- HfF4 (-111) surface, top Hf atom (originally bonded to 6 F) carrying 1 Cl (the surface has 1 F fewer), 1.78 nm² surface cell: r²SCAN+rVV10 atomic charge of Hf from Bader analysis 2.81 e, displacement of the Hf atom toward the vacuum 0.00 angstrom, minimum Hf-surface bond length 2.06 angstrom, N_b(Hf–surface), remaining 4
- InAl3As4 (P-43m, #215), point defect Hf(Al), ordered alloy: DFT (r2SCAN) net atomic charge of Hf from Bader analysis, defect charge state +1 1.86 e